Simulation summary

## diffusion of the interstitial H along the Σ9 (221)[1-10] symmetric tilt grain boundary in diamond-cubic Si, charge +1
DD-PBE0 results
remark: not checked against measurements; no finite-size charge correction
migration barrier along [1$\bar{1}$0]: 0.66 eV
migration barrier along [11$\bar{4}$]: 0.78 eV
excess migration barrier over bulk for the easiest direction: 0.20 eV

## an O vacancy near the interface of orthorhombic HfO2(100) on amorphous SiO2, 0.7 Å into the orthorhombic HfO2 from interface 1, total charge 0, reaction: among the atoms of the O vacancy + H2, a step that breaks O-Si and forms Hf-O and Hf-H
r2SCAN+rVV10 results
remark: one path at one site in one model; a more direct path may be much lower; a doubtful saddle; no saddle lies above both ends; not checked against measurements
reverse barrier: 1.20 eV

## the reaction SiH2I2* → SiHI2* + H* on Ru/Si-terminated CsCl-type RuSi(110)
rev-vdW-DF2 results
remark: not checked against measurements
energy of reaction with all species adsorbed separately: -0.50 eV

## gas-phase reaction [Ag(NEtMe)]2 → 2 Ag(NEtMe)
a collision-limit estimate on CCSD(T)//PBE0-D3(BJ) results
remark: not checked against measurements
log10 of the upper limit to the high-pressure-limit rate constant (s⁻¹) at 200 °C: -2.8
log10 of the upper limit to the high-pressure-limit rate constant (s⁻¹) at 300 °C: 1.3
log10 of the upper limit to the high-pressure-limit rate constant (s⁻¹) at 400 °C: 4.1

## Ir (space group Fm-3m), Si on Ir's site
r2SCAN results
Bader charge on Si: 1.00 e
μ(Si): 0.0 μ_B
trace of the relaxation volume tensor: -1.8 Å3
minimum Si-Ir distance: 2.69 angstrom

## interstitial F in a stack of monoclinic HfO2(001) between Ti3AlC(001) electrodes, 2.0 Å from the electrode's outer plane at interface 1, 7.5×10¹³ per cm²
HSE06 results
remark: one site in one model; includes a false magnetism of the electrode; far spins add noise; not checked against measurements
E$_{f}$ at the electrode's E$_{F}$ (F$_{2}$ molecule reference): -4.97 eV

## In-Zn-O in the amorphous phase (In:Zn at. ratio 1:2), Zn atom (neighbours O at 2.04, 2.07, 2.23, 2.29 and 2.39 Å; H at 1.71 Å; nearest metal Zn at 2.74 Å; 1.71 Å from the defect) at an O vacancy holding two H (charge 0; as two H on metals; the missing O was bonded to 2 In and 2 Zn; nearest metals Zn at 1.9 Å, In at 2.1 Å, In at 2.2 Å, Zn at 3.0 Å and Zn at 3.3 Å)
HSE06 ΔSCF on r2SCAN geometries results
remark: not checked against measurements; a learned potential made the glass
zinc 2p core-level binding energy minus its mean value in the film without defects: -0.29 eV

## interstitial O at the coincidence interface of Al3Sc(111) with Ti(0001), most stable interstitial site, one solute atom per 0.87 nm², matched at 1:4 surface cells, rotated by 0°, Ti strained by -1.6% and -1.6%
r2SCAN results
remark: not checked against measurements; an idealized interface, with no sites tried inside the Ti
segregation energy, E$_{seg}$, with the solute at an interstitial site in bulk Al$_{3}$Sc as reference (negative for attraction): -1.56 eV

## non-crystalline In–Ga–Zn oxide with [In]:[Ga]:[Zn] = 2:1:2, O atom (neighbours Ga at 1.85 Å (which has 4 O), Ga at 1.92 Å (5 O), Zn at 1.99 Å (4 O)), non-defective cell, melt-quench realization 3, spectrum broadened by 1 eV, photon energies calibrated using the experimental ZnO peak
r2SCAN with a full core hole results
remark: not checked against measurements; a learned potential made the glass
O K-edge absorption cross section at the 1st of 4 peaks: 1.12 Mb
oxygen K-edge photoabsorption cross section at peak 2 of 4: 0.83 Mb
σ$_{abs}$ at the 3rd of 4 O K-edge peaks: 0.70 Mb
oxygen K-edge X-ray absorption cross section at peak 4 of 4: 0.38 Mb

## hexagonal lanthanum oxide, interstitial nitrogen atom
r2SCAN with HSE06 band edges results
remark: a lower state may be missing
zero-phonon transition energy for electron capture by the q = 0 defect: 2.82 eV
structural relaxation energy after a defect of charge 0 captures an electron: 1.21 eV
average phonon energy for electron capture in charge state 0: 82 meV
classical barrier for electron capture by multiphonon emission at a center of charge 0: 0.54 eV
luminescence band width at 300 K for capture of an electron by the defect with charge 0: 0.77 eV

## rhombohedral boron subnitride B$_{13}$N$_{2}$
RPBE//rev-vdW-DF2 results
remark: not checked against measurements; has imaginary modes; its phonons are doubtful
harmonic Gibbs free energy of formation at 200 °C from α-boron and N$_{2}$ gas at 1 bar: -0.102 eV per atom
harmonic Gibbs free energy of formation at 300 °C from α-boron and N$_{2}$ gas at 1 bar: -0.091 eV per atom
harmonic Gibbs free energy of formation at 400 °C from α-boron and N$_{2}$ gas at 1 bar: -0.081 eV per atom

## vacancy-compensated HfO$_{2}$:Y (space group Pca21, 12.5 at.% Y on a cation basis, 3.12% of O sites empty, dopants filling neighboring cation planes ⊥ c in turn), mechanically free, Hf$_{28}$Y$_{4}$O$_{62}$ cell, monodomain, long axis as 1, polarization as 3, sign of P taken from the fluorite reference
PBEsol results
remark: not checked against measurements; a more distorted form of the stress-free polar phase is lower
piezoelectric strain coefficient d$_{33}$: -1.8 pm/V
piezoelectric strain coefficient d$_{31}$: -1.7 pm/V
piezoelectric strain coefficient d$_{32}$: -1.4 pm/V
piezoelectric strain coefficient d$_{15}$: -0.6 pm/V
piezoelectric strain coefficient d$_{24}$: 7.6 pm/V
piezoelectric strain coefficient d33,f of a laterally clamped film, along c: -2.81 pm/V

## single interstitial Zr atom in a-W$_{2}$N, initial guess: largest voids, structure relaxed, mean across sites
r2SCAN results
remark: a learned potential made the glass
atoms-in-molecules (AIM) charge on Zr in its relaxed site: 2.02 e
Bader volume of Zr at its equilibrium site: 11.5 Å3
Zr magnetic moment at the energy minimum: 0.0 μ_B
shortest interatomic distance from Zr after relaxation: 2.15 angstrom

## gaseous Ta(OH)4, name: tetrahydroxotantalum
ωB97M-V//ωB97X-D3(BJ) results
tantalum 5d content of the orbital vacated by vertical electron removal: 62 %
tantalum 6s content of the orbital vacated by vertical electron removal: 21 %
oxygen 2p content of the orbital vacated by vertical electron removal: 13 %
hole-orbital weight outside the occupied free-atom shells (vertical ionization): 4 %
r$_{rms}$ of the orbital vacated on vertical ionisation: 1.5 angstrom

## B in the symmetric tilt Σ3(112)/[1$\bar{1}$0] GB of fcc Cu, solute concentration at the boundary of 1 atom/0.63 nm²
PBEsol results
remark: only its sign in r2SCAN was checked against measurements
solute-induced change in the work of separation per solute atom in the Rice-Wang model, lowest-energy site on either fracture surface (negative = embrittling): 0.34 eV

## bare monoclinic HfO2(-111), F atom (bonded to 3 Hf of the surface) of reacted WF6 (split into F5W (on Hf and O) and F (on Hf)), coverage 0.76 per nm²
PBEsol ΔSCF on r2SCAN+rVV10 geometries results
remark: its lab check passed, but had no case like this; other products may be lower
BE(F 1s) relative to E$_{vac}$ of the surface prior to adsorption (single-line experimental calibration): 690.57 eV

## non-crystalline In–Ga–Zn oxide with [In]:[Ga]:[Zn] = 1:2:1, O atom (neighbours Zn at 1.91 Å (which has 4 O), Ga at 1.93 Å (4 O), Zn at 2.14 Å (5 O), In at 2.15 Å (6 O); 3.28 Å from the defect) at an O vacancy (charge +1; the missing O was bonded to 1 In, 1 Ga and 1 Zn; nearest metals Ga at 2.0 Å, Zn at 2.0 Å, In at 2.9 Å, Ga at 3.1 Å and Ga at 3.2 Å)
LAK on r2SCAN geometries results
remark: a learned potential made the glass; this form is never the stable one in HSE06
s contribution to the local spin moment in the PAW sphere: 0.003 electrons
n$_{p}$↑ − n$_{p}$↓ within the atomic PAW sphere: 0.041 electrons

## cadmoselite (cadmium selenide), boron dopant on a selenium site
HSE06 results
emission FWHM at 300 K for hole capture in charge state -1: 0.39 eV

## Mo(110) with an adatom, reaction Mo* + 2 Hhfac(g) → Mo(hfac)2(g) + H2(g) at the added Mo atom (originally bonded to 4 Mo), cell area 1.75 nm²
rev-vdW-DF2//r2SCAN+rVV10 results
remark: not checked against measurements; another spin state is close in energy
overall ΔE per removed atom: 0.79 eV

## Cl on S's site in free-standing monolayer WS2 (2H) under 2% biaxial compression
r2SCAN+rVV10 results
remark: a lower bound, as the guest's own compounds aren't counted; not checked against measurements
E^f(q = 0) at the W-rich limit, Cl chemical potential set by gaseous Cl$_{2}$: 0.25 eV
E^f(q = 0) at the S-rich limit, Cl chemical potential set by gaseous Cl$_{2}$: 1.51 eV

## pyridine adsorbed on β-Si3N4(0001) with 6.0 NH2 and 6.0 NH per nm², molecular adsorption, coverage 0.67 nm⁻²
ωB97M-V//r2SCAN+rVV10 results
remark: not checked against measurements
E$_{ads}$ (negative for stable adsorption): -0.46 eV

## amorphous ZrO2 between Pt(111) electrodes, model's 13 Zr atoms bonded to six O in the amorphous ZrO2 in a stack
PBEsol on r2SCAN geometries results
remark: atoms' shifts narrowly missed their lab check; one small model of the interface; the shift's zero is unsure by a few tenths of an eV
average initial-state Zr 3d chemical shift referenced to the mean peak position in amorphous ZrO$_{2}$ between 3 and 5.5 Å from the metal: -0.14 eV
lowest zirconium 3d core-level binding-energy shift (initial state) from the average over the amorphous ZrO$_{2}$ region 3 to 5.5 Å from the metal: -0.60 eV
highest Zr 3d binding energy shift in the initial-state approximation, relative to the average binding energy in amorphous ZrO$_{2}$ at 3–5.5 Å from the metal: 0.09 eV

## rutile TiO$_{2}$ with 1 Ti replaced by Ta and 1 O by N in a supercell of 8 formula units, most stable of the configurations tested, unstressed, monoclinic Cm, axes as in ideal rutile with a ≤ b
r2SCAN+rVV10 results
remark: not checked against measurements
a-axis length: 4.615 angstrom
unit-cell dimension b: 4.615 angstrom
c-axis lattice constant: 2.978 angstrom
unit-cell volume per formula unit (V/Z): 31.72 Å3
maximum deviation of the cell angles from 90°: 0.3 deg

## ruthenium (Ru) (space group P6$_{3}$/mmc, No. 194), (30$\bar{3}$4) face, vicinal surface without reconstruction, (10$\bar{1}$1) terraces ending in two closely spaced planes, edge termination ranked second in stability by PBEsol, whose most undercoordinated atom is 7-coordinate Ru
RPBE on rescaled PBEsol geometries results
remark: not checked against measurements
E$_{vac}$ − E$_{F}$: 4.58 eV
lab value: Ru (hexagonal close packed, P63/mmc): work function = 4.71 eV

## low-density amorphous InGaZnO$_{4}$ (5.53 g/cm³), O atom (bonded to 2 In, 1 Ga and 1 Zn at 1.88 to 2.41 Å), defect-free, melt-quenched sample 3
LAK on r2SCAN geometries results
remark: such values missed their lab check; a learned potential made the glass
nuclear quadrupole coupling constant C_Q of ¹⁷O: 2.59 MHz

## freestanding (101)-oriented Hf$_{0.5}$Zr$_{0.5}$O$_{2}$ thin film 6 cation layers thick, cut from the ferroelectric orthorhombic Pca2_1 phase, P ∥ c, alt. Hf/Zr planes, 1×2 cell, 1 O²⁻ per 74 Å² relocated from (−) face to (+) face
one-shot HSE06 on r2SCAN+rVV10 orbitals and geometries results
remark: not checked against measurements
specific surface energy (mean of both faces): 1.66 J m⁻²
energy with respect to the bulk monoclinic (P21/c) phase: 703.0 meV per cation
parent-crystal ΔE vs. bulk monoclinic (P21/c): 66.1 meV per cation
reaction energy ΔE$_{r}$ for placing charges on the bare slab's two surfaces (per pair, exothermic if negative): -0.396 eV
change in ionization potential relative to the bare film (from the bulk VBM, averaged over both surfaces): -0.19 eV

## the gas-phase ligand exchange HfF4 + Zn(C2H5)2 → Hf(C2H5)F3 + Zn(C2H5)F
collision-limit rate theory on ωB97M-V//ωB97X-D3(BJ) results
remark: not checked against measurements; no saddle was found, and the real rate may be far lower
decadic logarithm of an upper limit on the probability that a collision results in reaction at 100 °C in the high-pressure limit: -12.8
decadic logarithm of an upper limit on the probability that a collision results in reaction at 200 °C in the high-pressure limit: -9.9
decadic logarithm of an upper limit on the probability that a collision results in reaction at 300 °C in the high-pressure limit: -8.0
decadic logarithm of an upper limit on the probability that a collision results in reaction at 400 °C in the high-pressure limit: -6.7

## hydrogenated silicon nitride glass (SiN:H, H atomic fraction 20%) represented by Si$_{44}$N$_{62}$H$_{26}$, reaction Si-H + HBr → Si-Br + H2 of one molecule with one Si-H bond, lowest value found among bonds of this type
r2SCAN on r2SCAN+rVV10 geometries results
remark: barely checked against measurements; the glass is a bond-switching model; probably about 0.2 eV too low, to judge by coupled cluster on molecules; the molecule may have easier ways to react
barrier height ΔE‡ relative to the infinitely separated molecule and glass: 1.13 eV

## Ti_Si in tetragonal MoSi$_{2}$(110) (Mo/Si termination, site depth 2.3 Å)
BEEF-vdW on rescaled rev-vdW-DF2 geometries results
remark: the same calculation in rev-vdW-DF2 missed its lab check on pure metals
formation energy of substitutional Ti on the Si site (referenced to the elemental solids): 0.64 eV
energy of the impurity at this site relative to the same kind of site 4.5 Å deep (negative means more stable here): -0.25 eV

## polar orthorhombic Pca2₁ HfO$_{2}$ with Y on an Hf site paired with a vacant O site at the 180° domain wall on (100), defect complex of charge +1 at (0, 0, 0) and (0.25, -0.25, 0.25) in the paraelectric parent cell, 3-coordinated O site, one per 51 Å² of wall, tetragonal pattern unreversed, polar layers unshifted, oxygen staying within its cation tetrahedron as the wall advances
LDA on r2SCAN+rVV10 geometries results
remark: not checked against measurements; depends on the cell's width
energy barrier for moving the defect-free domain wall over the same wall area: 0.316 eV

## polar orthorhombic (Pca21) Hf0.5Zr0.5O2 with Ni on 9.38% of the cation sites and compensating vacancies on 4.69% of the O sites, stress-free, one quasi-random Zr15Hf14Ni3O61 cell
HSE06 results
remark: not checked against measurements
K$_{VRH}$: 189 GPa
G$_{VRH}$: 84 GPa

## alpha-Al2O3 (space group R-3c), interstitial Ni
r2SCAN with HSE06 band edges results
remark: a lower state may be missing; less sure for a partly filled d or f shell; an unsure finite-size correction; the host's gap may be too narrow
charge-state transition level (3+/2+) referenced to the VBM: 0.99 eV
charge-state transition level (3+/2+) under the CBM: 7.12 eV